Simulation summary

r²SCAN gives tetragonal Se2Tb (001) (space group P4/nmm, No. 129) (remark: on (001), C next to Tb, H to Se) an energy barrier for CH4 dissociation from the molecularly adsorbed state (r²SCAN) of 2.64 eV, a r2SCAN CH4(g) dissociative chemisorption barrier of 2.565 eV, a DFT-r2SCAN energy of side-by-side CH4 dissociation products of 2.42 eV and a r2SCAN TS energy for CH4 dissociation relative to the gas-phase molecule and clean surface of 2.57 eV.
HSE06 gives monoclinic O16RaSm2W4 (space group C2/c, No. 15) (remark: 4f levels left out) a calculated E_g of 5.51 eV.
r²SCAN gives tetragonal Cu2Pd5Sb (space group I4/mmm, No. 139) a net spin moment of 0.00 μB per atom.
DD-r2SCANH with spin-orbit coupling gives Ba6Si2O (space group P21/c) an energy by which the lowest direct gap exceeds the band gap with the DD-r2SCANH functional of 0.00 eV.
r2SCAN+rVV10 predicts that monoclinic AsInTe3 (space group P21/m, No. 11) has a calculated density of 6.30 g cm⁻³, a decomposition energy ΔE_d (compound minus competing phases) of 25 meV atom⁻¹ and an E_coh of 2.82 eV atom⁻¹.
r2SCAN+DMFT at 600 K with a fixed double counting gives cubic Cu3O12Ru4 (space group Im-3, No. 204) (double counting: fixed, kelvin: 600) a smaller of the magnetic-ion shares of the valence and conduction band edge states in DMFT, taken as 0 when no gap exists or a wide band sets it of 0.00 %.
r2SCAN+rVV10 predicts that monoclinic ordered K0.5Na1.5Al2Se3 (131) (space group C2/m, No. 12) has a surface energy per unit area of 0.49 J m-2.
PBEsol gives Y5Pd2Te2 (space group Cmce) a net spin moment of 0.00 μB per atom.
PBEsol predicts that tetragonal GeIn2Te (space group I-42d, No. 122) has an elastic shear modulus of 19 GPa and a Young's modulus of 49 GPa.
HSE06, as a correction to r2SCAN+rVV10 predicts that cubic AlO2Rb (111) (space group Fd-3m, No. 227) has an ionization energy (HSE06) of 5.51 eV and an E_vac − E_CBM (HSE06, most stable face) of 0.37 eV.
the study of adsorption in HSE06 (starting from r2SCAN's structures) predicts that the (100) surface of LiHf3N4 (space group I4/mmm) has a hydrogen adsorption energy calculated with the HSE06 hybrid functional of -0.032 eV.
r²SCAN predicts that rhombohedral AlMn2Pd4Sn (space group R-3m, No. 166) has a minimum anti-site pair energy of 0.04 eV.
r2SCAN+rVV10 predicts that Ag2SiSe2S (space group Cmc21) has a flatness of the minimum-surface-energy crystal shape of 1.633, an area fraction of the dominant facet family in the Wulff shape of 42 % and an area-averaged γ of the equilibrium crystal shape (ECS) of 0.35 J m-2.
r²SCAN gives a neutral S vacancy in Cu2MgSnS4 (space group I-42m) a net moment change per monovacancy (ΔM_vac) of 0.00 Bohr magnetons.
the study of adsorption in HSE06 (starting from r2SCAN+rVV10's structures) predicts that B3 BeTe (110) (slab: large) has an energy of adsorption of CO from the Heyd–Scuseria–Ernzerhof (HSE06) functional of -0.71 eV.
r²SCAN predicts that monoclinic Ca2InO6Os (space group P21/c, No. 14) has a degree of elongation of the equilibrium particle shape of 1.07, a flatness of the minimum-surface-energy crystal shape of 1, an area fraction of the dominant facet family in the Wulff shape of 21 %, an area-averaged γ of the equilibrium crystal shape (ECS) of 1.387 J m-2, a formation energy ΔE_f for a 5 nm crystallite of -2.113 eV atom⁻¹ and a Wulff shape sphericity Ψ of 0.95.
PBEsol gives tetragonal BiO2Y2 (space group I4/mmm, No. 139) a bulk modulus B_0 of 76 GPa.
r²SCAN predicts that trigonal Rh12Si7Y2 (space group P-3, No. 147) has a net spin moment of 0.00 μB per atom.
r²SCAN gives orthorhombic AuCa2Ga5 (space group Cmcm, No. 63) a ΔH_f of -0.55 eV atom⁻¹.
r²SCAN gives C15 Pt2Sr an elastic shear modulus of 55 GPa and a Young's modulus of 145 GPa.
r²SCAN gives monoclinic N6Si2Sr5 (space group C2/c, No. 15) a calculated density of 4.45 g cm⁻³, a decomposition energy ΔE_d (compound minus competing phases) of -57 meV atom⁻¹ and an E_coh of 4.82 eV atom⁻¹.
r²SCAN predicts that cubic Ba12O5Si3 (100) (space group Ia-3d, No. 230) (remark: on the first side of (100), next to Ba and Si) has a DFT-r2SCAN energy of side-by-side H2 dissociation products of -1.30 eV.
r2SCAN+rVV10 predicts that Sc2Zn3Al3 (space group Pmmm) has a net spin moment of 0.00 μB per atom.
r²SCAN predicts that trigonal Al7Zn5 (01-13) (space group P-3m1, No. 164) has a surface energy per unit area of 0.81 J m-2.